a mean-field microkinetic model on RPBE//rev-vdW-DF2 (worse than guessing on published processes) run on thermal ALD of TiSi2 on Si/Ti-terminated C54-TiSi2(131) (axes a < b < c) from Ti(N(CH3)2)4, then Si2H6, doses: 10 Pa for 2 s then 100 Pa for 10 s, with 5 s purges (remark: this model missed its lab check; the model has no sink for the precursor's carbon, so any that stays limits growth; saturation is unsure, as dense layers rebuild the surface; no growth of TiSi2; that may be false, as this functional puts deposition too far uphill) finished: net Si growth per cycle at 400 °C = 0.00 atoms/nm², net Ti growth per cycle at 400 °C = 0.00 atoms/nm²